First-principles data

According to RPBE//r²SCAN+rVV10, the etch step (*Ge)(*GeCl)(*Si)SiCl + Cl2(g) → (*Ge)(*Si)SiCl2 + *GeCl2 (Cl2 breaking the Si-Ge dimer bond) on Si0.5Ge0.5(100)-(2×1), with one Cl on each dimer atom (1.22 nm² cell) (remark: r2SCAN+rVV10 missed its lab check on barriers; a lower path may exist; one random arrangement of the alloy) has an activation barrier (from the adsorbed state) of 1.79 eV, a transition-state energy (relative to the separated reactants) of 1.92 eV, a reverse barrier of 2.09 eV and an overall barrier (largest rise from any state to a later one) of 1.92 eV.
According to RPBE//rev-vdW-DF2, the reaction MoCpN* → Mo(Cp)* + N* on Mo(110) (remark: this method puts whole depositions too far uphill) has a reaction energy (each species adsorbed separately) of 0.41 eV.
According to optB88-vdW//rev-vdW-DF2, the bond scission of adsorbed CHCOH that gives CCOH* and H* on copper (111) (remark: the same calculation in rev-vdW-DF2 missed its lab check) has an activation barrier from the adsorbed reactant of 1.81 eV and an energy of the transition state relative to the gas-phase reactant of -0.05 eV.
According to DFT (PBEsol), polar orthorhombic (Pca21) Hf0.5Zr0.5O2 ((001) film at +2% biaxial strain, one quasi-random Hf16Zr16O64 cell, uniform polarization reversal through the tetragonal structure) (remark: the same calculation in r2SCAN+rVV10 missed its lab check; the tetragonal structure is no minimum here, so the path may pass by others; real films switch at far lower fields) has an intrinsic coercive field from the path's steepest slope (forward) of 11.8 MV/cm and an intrinsic coercive field from the path's steepest slope (backward) of 11.8 MV/cm.
At the ωB97X-D3(BJ) level, gaseous SeH(SH)⁻ (doublet, anion of: hydrido(sulfanyl)selenium) shows a harmonic wavenumber (mode 1 of 6 in ascending order) of 191 cm-1, a harmonic wavenumber (mode 2 of 6 in ascending order) of 202 cm-1, a harmonic wavenumber (mode 3 of 6 in ascending order) of 373 cm-1, a harmonic wavenumber (mode 4 of 6 in ascending order) of 425 cm-1, a harmonic wavenumber (mode 5 of 6 in ascending order) of 2476 cm-1 and a harmonic wavenumber (mode 6 of 6 in ascending order) of 2757 cm-1.
At the r²SCAN + Boltzmann transport with a constant mean free path level, mitrofanovite Pt3Te4 (R-3m) (r2SCAN structure) (remark: not checked against measurements; without dispersion, so weakly bound layers or chains may lie too far apart) shows a transverse orbital magnetoresistance Δρ/ρ (averaged over three axes, with field times mean free path at 100 T nm) of 1.4 %, a transverse orbital magnetoresistance Δρ/ρ (averaged over three axes, with field times mean free path at 1000 T nm) of 45 %, a longitudinal orbital magnetoresistance Δρ/ρ (averaged over three axes, with field times mean free path at 100 T nm) of 1.4 % and a longitudinal orbital magnetoresistance Δρ/ρ (averaged over three axes, with field times mean free path at 1000 T nm) of 48 %.
At the transition-state theory with Eckart tunneling on ωB97M-V//ωB97X-D3(BJ) level, the gas-phase ligand exchange IrCp(CO)2 + AlCl3 → IrCl(CO)2 + AlCpCl2 (remark: not checked against measurements; in ωB97M-V at 300 °C it's limited by the products' separation, so only an upper bound; one step's saddle wasn't found in DFT; the pair may be trapped as a complex) shows a log10 of the rate constant in cm³ molecule⁻¹ s⁻¹ (100 °C, high-pressure limit) of -29.6, a log10 of the rate constant in cm³ molecule⁻¹ s⁻¹ (200 °C, high-pressure limit) of -25.0, a log10 of the rate constant in cm³ molecule⁻¹ s⁻¹ (300 °C, high-pressure limit) of -22.0 and a log10 of the rate constant in cm³ molecule⁻¹ s⁻¹ (400 °C, high-pressure limit) of -19.8.
At the DFT-LDA level, 3R-stacked bilayer WSe2 (AbA BcB) (anions in capital letters, lowest plane first, electric field D/ε0 applied along the stacking axis, positive bottom to top, atoms not allowed to move) (remark: not checked against measurements) shows an out-of-plane electronic polarizability per area over ε0 (slope of the potential step against the field) of 11.23 Å.